Simulation summary

Task: estimate the r²SCAN result for Y2Ga3Al3(BO3)8 (P1).
Answer: mean atomic volume 9.3 A^3/atom

Q: What does r²SCAN give for LaLuO2 (R-3m)?
A: The ε2^inter(0.5 eV) is 25, the ε2^inter(0.75 eV) is 37, the ε2^inter(1 eV) is 43, the ε2^inter(1.25 eV) is 33, the ε2^inter(1.5 eV) is 16 and the ε2^inter(2 eV) is 10.

Q: What does r²SCAN give for Y2Cu4InGa3 (P-4m2)?
A: The ε2^inter(3 eV) is 9.3 and the ε2^inter(5 eV) is 7.7.

Task: estimate the r²SCAN result for (H3O)Zr2(PO4)3 (C2).
Answer: zirconium 4d occupation number per atom 1.7, zirconium 4d band centre (filled states only, valence band top at zero) -3.90 eV, hydrogen 1s occupation number per atom 0.4, hydrogen 1s band centre (filled states only, valence band top at zero) -8.69 eV, phosphorus 3p occupation number per atom 1.0 and phosphorus 3p band centre (filled states only, valence band top at zero) -5.03 eV

Q: What does r²SCAN give for Ba3SrPt2O9 (P-3m1)?
A: The mean atomic volume is 14.8 A^3/atom.

Q: What does r²SCAN give for ZrPd2P2 (P-3m1)?
A: The volume-specific absorption cross-section σ_abs/V of a small sphere in H₂O (400–700 nm) is 16 μm²/μm³ and the volume-specific absorption cross-section σ_abs/V of a small sphere in H₂O (700–1350 nm) is 8.8 μm²/μm³.

Q: What does r²SCAN give for Ag3ClF3 (P-1)?
A: The mean net atomic charge of Ag from Bader analysis is 0.88 e, the mean net atomic charge of Cl from Bader analysis is -0.51 e and the mean net atomic charge of F from Bader analysis is -0.71 e.

Q: What does r2SCAN+rVV10 give for C14H15NO (P-1)?
A: The mean net atomic charge of C from Bader analysis is 0.06 e, the mean net atomic charge of H from Bader analysis is 0.11 e, the mean net atomic charge of O from Bader analysis is -1.24 e and the mean net atomic charge of N from Bader analysis is -1.19 e.

Task: estimate the r2SCAN+rVV10 result for Cs6H3IBr2 (C2/m).
Answer: energy offset between the first and second valence bands 0.00 eV

Q: What does r2SCAN+rVV10 give for C11H19ClNNbOSi (P-1)?
A: The hole effective mass mh* at 2° from [010] is 3.5 m_e and the mh* at 6° from [10−1] is 14 m_e.

Q: What does r²SCAN give for CsRbAlF6 (P3m1)?
A: The magnetization M is 0.11 μB per atom.

Task: estimate the r²SCAN result for cubic spinel Zn2GeO4.
Answer: m*_DOS (electrons) 0.26 m_e, CB effective density of states at 300 K 3.3e+18 cm⁻³, energy offset of the second conduction band from the first 1.88 eV, mh 2.3 m_e, hole DOS mass mdh 5.1 m_e and 300 K effective density of valence-band states NV 2.9e+20 cm⁻³